Relaxed structures from a DFT study of an O vacancy near the interface of orthorhombic HfO2(100) on amorphous Al2O3

They can include metastable forms and reference structures, such as a clean host or a free molecule. Learned potentials proposed many of the starting structures, and made any amorphous part.

A periodic cell (Al108Hf100O361, charge -1, net moment 1 μB), relaxed in HSE06:
569
Lattice="11.312 11.2991 0 -11.2096 11.2991 0 0 0 24.4026" pbc="T T T"
O 7.147 15.247 0.04
O 3.615 8.148 0.091
O -7.656 8.151 0.108
O 7.517 8.649 0.094
O -3.796 8.68 0.099
O -6.769 10.734 0.085
O -5.032 12.894 0.098
O 6.165 12.896 0.08
O -4.128 15.259 0.053
O 1.383 3.401 0.166
O -2.675 6.097 0.154
O 1.491 14.619 0.22
O -6.539 15.779 0.232
O 4.742 15.79 0.235
O -2.607 17.388 0.163
O -1.263 10.025 0.351
O -1.145 21.326 0.378
O -0.178 6.46 0.525
O -9.438 10.961 0.515
O -2.291 13.486 0.472
O 8.985 13.473 0.491
O -0.102 17.728 0.511
O 1.613 10.842 0.557
Hf -4.859 11.069 0.936
Hf 6.386 11.08 0.932
Hf 4.188 17.67 1.047
Hf -2.432 4.242 1.137
Hf 4.133 6.388 1.05
Hf 2.067 12.776 1.109
Hf -9.309 12.959 1.123
Hf -2.379 15.538 1.136
Hf -0.19 8.343 1.191
Hf -0.137 19.579 1.206
Hf 1.067 5.074 1.414
Hf 3.222 9.747 1.387
Hf 1.143 16.303 1.409
Hf -3.724 7.21 1.491
Hf -8.013 9.701 1.458
Hf -1.348 11.929 1.526
Hf 9.886 11.912 1.543
Hf -5.692 14.339 1.457
Hf 5.572 14.364 1.486
Hf -3.683 18.492 1.49
O -7.446 13.109 1.818
O 8.136 10.89 1.942
O 3.825 13.325 1.949
O -3.113 10.916 1.962
O -0.658 4.025 2.068
O 1.545 8.539 2.061
O -0.623 15.34 2.078
O 1.592 19.878 2.069
O -5.34 6.191 2.226
O 5.904 6.163 2.225
O -1.82 7.919 2.4
O 5.076 10.207 2.371
O -1.781 19.209 2.398
O 0.433 1.151 2.479
O 2.807 5.635 2.513
O -6.17 10.19 2.452
O 0.484 12.486 2.471
O 2.868 16.939 2.506
O -3.917 14.715 2.552
O 7.366 14.725 2.562
O -7.401 7.981 2.718
O 3.866 7.979 2.709
O -5.163 12.515 2.685
O 6.113 12.523 2.679
O 1.632 3.392 2.768
O -2.902 5.666 2.773
O -0.704 10.253 2.816
O -2.87 16.956 2.781
O 1.639 14.776 2.855
O -0.677 21.558 2.855
O 0.41 6.346 3.127
O -4.159 8.527 3.109
O 7.083 8.525 3.092
O -8.6 10.896 3.128
O 2.632 10.979 3.077
O 0.448 17.696 3.097
O -1.839 13.064 3.2
O 9.428 13.058 3.213
O -6.328 15.232 3.228
O 4.98 15.297 3.265
Hf -2.47 9.639 3.67
Hf 8.771 9.624 3.673
Hf -6.87 11.941 3.704
Hf 4.382 11.963 3.655
Hf -0.15 2.886 3.757
Hf -4.659 5.137 3.849
Hf 2.124 7.413 3.753
Hf -0.099 14.192 3.763
Hf -4.63 16.414 3.842
Hf 2.171 18.697 3.761
Hf 3.066 4.08 4.102
Hf -1.397 6.353 4.063
Hf -5.936 8.623 4.077
Hf 5.309 8.622 4.054
Hf -10.448 10.854 4.092
Hf 0.811 10.883 4.073
Hf -3.67 13.137 4.06
Hf 7.589 13.148 4.071
Hf 3.139 15.367 4.104
Hf -1.349 17.647 4.058
O 0.962 8.837 4.636
O -3.557 11.071 4.624
O 7.713 11.075 4.62
O -8.031 13.316 4.628
O 1.013 20.121 4.65
O -1.285 4.319 4.664
O -5.805 6.599 4.71
O 5.442 6.591 4.698
O 3.25 13.321 4.655
O -1.233 15.627 4.672
O 0.163 1.295 5.112
O 2.419 5.825 5.114
O -2.064 8.097 5.065
O -6.574 10.368 5.1
O 4.686 10.373 5.059
O 0.213 12.599 5.117
O 2.473 17.117 5.109
O -2.017 19.388 5.064
O -4.29 14.837 5.172
O 6.98 14.851 5.182
O -5.424 12.602 5.346
O 5.848 12.608 5.346
O 1.312 3.546 5.384
O -3.176 5.825 5.363
O -7.708 8.098 5.358
O 3.552 8.102 5.35
O -0.926 10.349 5.393
O 10.35 10.338 5.42
O 1.373 14.837 5.425
O -3.145 17.117 5.359
O -0.178 6.564 5.815
O -4.664 8.837 5.809
O 6.595 8.835 5.794
O -9.173 11.058 5.834
O 2.088 11.06 5.82
O -2.401 13.334 5.82
O 8.861 13.334 5.826
O -6.885 15.592 5.843
O -0.127 17.856 5.811
O 4.378 15.596 5.868
Hf -2.543 4.079 6.392
Hf 4.213 6.35 6.379
Hf -0.29 8.614 6.361
Hf -4.77 10.867 6.364
Hf 6.487 10.866 6.35
Hf -9.262 13.089 6.379
Hf 2.007 13.09 6.388
Hf -2.495 15.379 6.388
Hf 4.267 17.645 6.387
Hf -0.239 19.9 6.374
Hf 0.966 5.132 6.708
Hf -3.522 7.402 6.7
Hf -8.007 9.66 6.724
Hf 3.25 9.666 6.711
Hf -1.262 11.921 6.703
Hf 9.994 11.915 6.708
Hf -5.733 14.165 6.728
Hf 5.531 14.166 6.731
Hf 1.017 16.425 6.713
Hf -3.478 18.699 6.692
O -0.721 3.971 7.298
O -5.201 6.243 7.257
O 6.053 6.24 7.251
O 1.532 8.552 7.283
O -2.971 10.781 7.299
O 8.283 10.78 7.297
O -7.441 13.006 7.294
O 3.824 13.013 7.308
O -0.677 15.272 7.306
O 1.582 19.853 7.294
O 0.468 1.119 7.716
O 2.736 5.653 7.693
O -1.754 7.935 7.738
O 0.52 12.42 7.719
O -3.963 14.707 7.747
O 2.784 16.955 7.696
O -1.711 19.231 7.738
O -6.214 10.173 7.774
O 5.041 10.178 7.758
O 7.302 14.708 7.753
O 1.616 3.378 8.026
O -2.834 5.652 7.965
O -7.366 7.924 7.975
O 3.895 7.925 7.968
O -0.636 10.165 7.99
O -5.08 12.445 8.006
O 6.183 12.445 8.01
O 1.663 14.68 8.046
O -2.788 16.951 7.963
O -0.592 21.461 8.005
O 0.398 6.263 8.448
O 7.159 8.484 8.447
O -4.095 8.483 8.454
O -8.56 10.76 8.495
O 2.699 10.761 8.487
O -1.83 13.052 8.477
O 9.433 13.053 8.48
O -6.31 15.262 8.483
O 4.956 15.263 8.493
O 0.445 17.568 8.451
Hf -0.186 2.849 9.017
Hf -4.651 5.134 8.989
Hf 2.125 7.358 8.975
Hf -2.424 9.676 9.04
Hf 8.829 9.675 9.043
Hf -6.829 11.873 9.018
Hf 4.434 11.873 9.017
Hf -0.137 14.15 9.022
Hf -4.601 16.433 8.985
Hf 2.176 18.654 8.981
Hf 3.097 3.994 9.346
Hf -1.408 6.363 9.333
Hf -10.426 10.765 9.282
Hf 0.836 10.769 9.279
Hf -1.36 17.661 9.333
Hf -5.886 8.539 9.383
Hf 5.372 8.539 9.379
Hf -3.631 13.135 9.401
Hf 7.63 13.136 9.403
Hf 3.151 15.29 9.353
O -5.905 6.501 9.821
O 5.354 6.501 9.817
O 0.94 8.762 9.903
O -8.016 13.254 9.922
O 3.247 13.251 9.929
O 0.993 20.061 9.911
O -1.224 4.337 9.987
O -3.569 11.108 9.957
O 7.694 11.11 9.96
O -1.175 15.638 9.99
O 2.446 5.722 10.218
O 2.497 17.019 10.222
O 0.2 1.193 10.278
O 0.25 12.492 10.282
O -4.223 14.874 10.333
O 7.039 14.874 10.339
O -1.996 8.09 10.389
O -1.946 19.389 10.389
O -3.226 5.854 10.518
O -6.531 10.303 10.483
O 4.731 10.301 10.479
O -3.179 17.155 10.517
O -7.746 8.034 10.634
O 3.514 8.035 10.63
O -0.985 10.386 10.591
O 10.275 10.386 10.599
O 1.307 3.466 10.691
O -5.49 12.633 10.681
O 5.773 12.631 10.686
O 1.359 14.763 10.702
O -4.532 8.848 11.006
O 6.731 8.848 11.002
O -0.192 6.586 11.173
O -9.161 10.883 11.178
O 2.101 10.881 11.175
O -2.363 13.318 11.152
O 8.899 13.317 11.156
O -6.874 15.525 11.216
O 4.387 15.525 11.222
O -0.144 17.884 11.176
Hf -9.337 12.858 11.49
Hf 1.925 12.857 11.493
Hf -2.668 4.137 11.626
Hf 4.083 6.261 11.599
Hf -0.246 8.709 11.617
Hf -2.618 15.438 11.625
Hf 4.134 17.559 11.602
Hf -0.197 20.007 11.621
Hf -4.769 10.812 11.671
Hf 6.493 10.812 11.674
Hf 0.792 5.027 11.878
Hf -3.422 7.379 11.937
Hf 0.842 16.325 11.883
Hf -3.372 18.68 11.938
Hf -7.883 9.509 12.09
Hf 3.381 9.509 12.09
Hf -1.236 11.905 12.14
Hf 10.024 11.903 12.143
Hf -5.894 14.024 12.189
Hf 5.368 14.023 12.193
O -5.379 6.778 12.334
O 5.881 6.78 12.333
O -0.859 4.086 12.641
O -0.812 15.383 12.642
O 2.355 5.897 12.705
O -2.866 10.629 12.665
O 8.393 10.63 12.672
O -7.813 13.256 12.733
O 3.45 13.253 12.736
O 2.407 17.197 12.707
O 1.492 8.497 12.76
O 1.541 19.795 12.764
O 0.401 1.623 12.9
O 0.452 12.919 12.902
O -4.123 14.676 12.942
O 7.139 14.676 12.945
O -2.96 5.676 13.074
O -1.622 8.05 13.087
O -0.201 10.302 13.075
O -2.911 16.976 13.074
O -1.572 19.349 13.091
O -0.151 21.601 13.081
O -6.072 9.777 13.161
O 5.191 9.779 13.16
O -5.12 12.218 13.171
O 6.144 12.218 13.177
O -7.458 7.682 13.396
O 3.804 7.682 13.393
O -3.901 8.211 13.81
O 7.358 8.212 13.811
O -1.86 1.93 13.892
Al -0.33 2.947 13.926
O 1.362 3.857 13.873
Al -5.654 7.75 13.873
Al 5.606 7.749 13.876
O -8.412 10.4 13.876
O 2.853 10.401 13.876
O -1.81 13.227 13.888
Al -0.279 14.244 13.926
O 1.412 15.156 13.869
Al 2.102 7.131 14.015
Al -2.619 9.469 14.04
Al 8.64 9.468 14.047
Al 2.152 18.429 14.018
O -6.81 15.056 14.124
O 4.452 15.057 14.124
Al 2.872 2.869 14.162
Al 1.184 9.876 14.163
Al 2.924 14.172 14.161
Al 1.233 21.172 14.168
Al -3.311 14 14.331
Al 7.949 13.998 14.335
O 0.31 6.335 14.43
O 0.36 17.631 14.431
Al -3.601 5.696 14.718
Al -1.128 7.318 14.697
Al -3.548 16.995 14.719
Al -1.076 18.616 14.699
O -5.351 6.04 14.784
O 5.91 6.04 14.783
Al -4.848 11.623 14.797
Al 6.414 11.622 14.803
Al -7.071 9.908 14.98
Al 4.19 9.912 14.988
Al 4.455 5.131 15.182
O -3.519 10.503 15.221
O 7.741 10.503 15.231
Al 4.505 16.431 15.183
O 2.748 5.79 15.325
O 1.577 8.389 15.259
O 2.797 17.085 15.326
O 1.625 19.684 15.264
O -3.181 4.103 15.401
Al 0.968 4.935 15.376
O -1.266 9.011 15.355
O -3.126 15.401 15.399
Al 1.019 16.23 15.376
O -1.214 20.308 15.359
O -6.024 8.481 15.466
O 5.235 8.481 15.469
O -4.245 13.099 15.46
O 7.018 13.097 15.468
O -8.918 13.405 15.535
O 2.34 13.414 15.534
O -0.485 3.828 15.572
O -10.505 10.935 15.606
O 0.76 10.939 15.599
O -0.433 15.123 15.571
O -2.376 6.569 15.704
O -2.324 17.868 15.706
O -6.228 11.285 15.771
O 5.037 11.286 15.783
O -8.044 9.903 16.502
Al -0.3 9.925 16.549
O 3.217 9.909 16.507
Al -9.597 12.202 16.496
Al 1.669 12.206 16.495
Al -0.252 21.218 16.556
Al -1.913 3.935 16.652
Al -1.858 15.232 16.653
O 4.414 4.859 16.935
Al 2.197 8.608 16.918
Al -3.101 10.251 16.915
Al 8.153 10.252 16.928
O 4.464 16.152 16.935
Al 2.25 19.901 16.922
Al -5.184 8.102 16.975
Al 6.075 8.103 16.982
O 1.157 5.219 17.196
Al -3.917 13.275 17.152
Al 7.342 13.272 17.161
O 1.205 16.512 17.198
O -2.227 2.29 17.296
O -3.451 8.58 17.288
O 7.811 8.58 17.295
O -2.174 13.588 17.295
O -4.649 6.419 17.411
O -1.507 10.831 17.407
O 9.751 10.831 17.413
O -4.593 17.719 17.414
Al 2.906 5.647 17.46
Al -6.947 10.969 17.46
Al 4.314 10.969 17.478
Al 2.954 16.933 17.468
Al -2.739 6.847 17.627
Al -2.687 18.144 17.631
O 3.087 7.365 17.744
O -3.976 11.58 17.702
O 7.279 11.581 17.723
O 0.477 12.649 17.746
O 3.138 18.653 17.746
O 0.425 1.355 17.75
O 0.712 9.146 17.775
O -8.445 11.951 17.828
O 2.823 11.961 17.825
O 0.765 20.442 17.783
O -5.941 9.388 17.898
O 5.323 9.391 17.904
O -4.8 14.499 17.873
O 6.454 14.491 17.885
Al -5.307 16.13 17.898
Al 5.953 16.126 17.896
O -2.293 5.052 17.962
O -2.228 16.352 17.965
O -0.98 7.143 18.217
O -0.929 18.442 18.225
Al -1.182 12.436 18.272
Al 10.076 12.438 18.269
Al 0.205 5.848 18.562
Al 0.251 17.138 18.565
O -6.191 11.596 18.986
O 5.054 11.559 19.039
Al -9.593 12.396 19.147
Al 1.667 12.389 19.146
O 3.09 5.342 19.28
Al 0.036 8.328 19.268
O 3.141 16.627 19.29
Al 0.088 19.618 19.275
Al -4.36 11.421 19.417
Al 6.898 11.413 19.441
O 1.205 6.995 19.455
O 1.258 18.285 19.453
Al -6.281 9.205 19.587
Al 4.986 9.226 19.6
O 1.665 2.853 19.717
O -3.317 6.778 19.699
Al 3.047 7.24 19.741
O 1.715 14.15 19.708
O -5.396 16.223 19.661
O 5.86 16.216 19.658
O -3.256 18.077 19.706
Al 3.093 18.522 19.739
O -1.102 2.142 19.781
O -0.451 4.747 19.763
O -6.291 7.464 19.841
O 4.977 7.476 19.838
O -8.056 9.18 19.82
O 3.208 9.185 19.838
O -1.049 13.446 19.782
O -0.397 16.045 19.777
Al -2.263 5.127 19.933
O 0.5 11.148 19.95
O -2.434 11.512 19.89
O 8.836 11.506 19.915
Al -2.204 16.432 19.944
O -10.743 11.145 19.953
O -1.488 8.867 20.108
O -1.427 20.174 20.12
Al 3.039 3.883 20.224
Al 3.092 15.161 20.235
O -3.194 3.699 20.291
Al -4.988 6.433 20.32
Al 6.276 6.444 20.324
O -4.858 9.998 20.329
O -4.426 12.921 20.344
O -6.785 14.128 20.315
O 4.477 14.103 20.323
O -3.142 15.007 20.296
Al 0.088 3.221 20.406
O 6.425 9.985 20.351
Al -6.806 12.379 20.425
O 6.84 12.914 20.36
Al 0.149 14.516 20.417
O -8.483 11.861 20.49
O 2.759 11.859 20.488
Al 4.436 12.351 20.489
Al -4.971 14.67 20.471
Al 6.282 14.657 20.458
Al -1.062 10.547 20.624
Al 10.212 10.551 20.646
Al -2.645 13.297 20.609
Al 8.616 13.291 20.62
Al -9.221 10.214 20.725
Al 2.054 10.223 20.767
O 0.808 8.926 20.95
O 0.866 20.212 20.952
Al -2.405 7.664 21.128
Al -2.335 18.968 21.133
O -1.996 5.959 21.55
O -1.931 17.27 21.563
O 3.015 7.155 21.776
O 3.066 18.447 21.784
O 2.509 4.288 21.918
O -6.247 11.607 21.942
O 2.573 15.552 21.937
O -3.57 8.69 22.013
O 7.724 8.686 22.027
O 5.03 11.585 21.996
O 0.214 2.764 22.11
O -4.881 6.241 22.056
Al -4.979 10.273 22.082
Al 6.304 10.262 22.108
O 0.289 14.062 22.12
O -4.823 17.53 22.06
O -5.009 14.8 22.279
O 6.239 14.811 22.268
O 0.457 6.307 22.419
Al 0.255 8.057 22.357
O -8.507 10.077 22.401
O 2.787 10.084 22.437
O -1.068 10.53 22.368
O 10.254 10.544 22.395
O -2.507 13.362 22.374
O 8.741 13.359 22.389
O 0.526 17.615 22.419
Al 0.341 19.37 22.388
O 5.282 8.844 22.506
O -6.008 8.871 22.515
Al 2.123 5.89 22.633
Al 2.183 17.161 22.63
O -1.457 7.949 22.848
Al -7.704 8.528 22.786
Al 3.58 8.533 22.776
Al 1.784 2.986 22.904
Al 1.861 14.233 22.943
O -1.366 19.26 22.882
Al -4.719 7.763 23.086
Al 6.571 7.752 23.093
Al -7.588 11.446 23.102
Al -1.253 5.981 23.277
Al 3.8 11.371 23.32
Al -1.178 17.279 23.285
Al -1.125 2.465 23.406
Al 8.82 9.549 23.395
Al -2.477 9.553 23.37
O -3.88 10.849 23.367
O 7.419 10.848 23.382
O 2.781 12.83 23.405
O -8.486 12.911 23.393
Al -3.933 13.784 23.393
Al -1.061 13.765 23.391
Al 7.284 13.775 23.373
Al -5.189 16.264 23.391
Al 6.082 16.27 23.39
O -1.265 4.213 23.771
O 0.771 8.877 23.775
Al 0.192 10.624 23.761
O -1.199 15.509 23.771
O 0.882 20.196 23.812
Al 0.317 21.939 23.799
O -0.156 1.1 24.215
O -0.152 12.381 24.173
O -5.367 6.669 24.309
O 5.9 6.664 24.316
O 2.419 5.826 24.355
O 2.482 17.102 24.351
